First-principles data

compound; symmetry; method; result
orthorhombic GaBiSe3; #40; r2SCAN with spin–orbit coupling; "VB spin splitting 69 meV; CB spin splitting 17 meV; coefficient α of the linear-in-k spin splitting in the conduction band 0.53 eV Å"
orthorhombic Ag2GeTe2S; #36; r2SCAN with spin–orbit coupling; "VB spin splitting 7 meV; CB spin splitting 46 meV; coefficient α of the linear-in-k spin splitting in the conduction band 1.3 eV Å"
CsSrVSe4; P21/m; r2SCAN with spin–orbit coupling; "VB spin splitting 0.00 meV; k-linear spin-splitting coefficient of the valence band 0.00 eV Å; CB spin splitting 0.00 meV; coefficient α of the linear-in-k spin splitting in the conduction band 0.00 eV Å"
tetragonal AuCsI2Cl; #139; r2SCAN with spin–orbit coupling; "VB spin splitting 0.00 meV; k-linear spin-splitting coefficient of the valence band 0.00 eV Å; CB spin splitting 0.00 meV; coefficient α of the linear-in-k spin splitting in the conduction band 0.00 eV Å"
monoclinic RhAsP; #14; r2SCAN with spin–orbit coupling; "VB spin splitting 0.00 meV; k-linear spin-splitting coefficient of the valence band 0.00 eV Å; CB spin splitting 0.00 meV; coefficient α of the linear-in-k spin splitting in the conduction band 0.00 eV Å"
C20H17N3; P21; r2SCAN with spin–orbit coupling; "VB spin splitting 0.00 meV; CB spin splitting 0.00 meV"
Pb3Y2Sn3S12; Pmc21; r2SCAN with spin–orbit coupling; "VB spin splitting 4 meV; k-linear spin-splitting coefficient of the valence band 0.07 eV Å; CB spin splitting 0.00 meV"
monoclinic CsIrS2O8; #12; r2SCAN with spin–orbit coupling; "VB spin splitting 0.00 meV; k-linear spin-splitting coefficient of the valence band 0.00 eV Å; CB spin splitting 0.00 meV; coefficient α of the linear-in-k spin splitting in the conduction band 0.00 eV Å"
monoclinic Pa2TeO8; #12; r2SCAN with spin–orbit coupling; "VB spin splitting 0.00 meV; k-linear spin-splitting coefficient of the valence band 0.00 eV Å; CB spin splitting 0.00 meV; coefficient α of the linear-in-k spin splitting in the conduction band 0.00 eV Å"
monoclinic Ca4PBr5; #12; r2SCAN with spin–orbit coupling; "VB spin splitting 0.00 meV; k-linear spin-splitting coefficient of the valence band 0.00 eV Å; CB spin splitting 0.00 meV; coefficient α of the linear-in-k spin splitting in the conduction band 0.00 eV Å"
trigonal Sr2H3Br; #164; r2SCAN with spin–orbit coupling; "VB spin splitting 0.00 meV; k-linear spin-splitting coefficient of the valence band 0.00 eV Å; CB spin splitting 0.00 meV; coefficient α of the linear-in-k spin splitting in the conduction band 0.00 eV Å"
monoclinic Mg2BN2Br; #15; r2SCAN with spin–orbit coupling; "VB spin splitting 0.00 meV; k-linear spin-splitting coefficient of the valence band 0.00 eV Å; CB spin splitting 0.00 meV; coefficient α of the linear-in-k spin splitting in the conduction band 0.00 eV Å"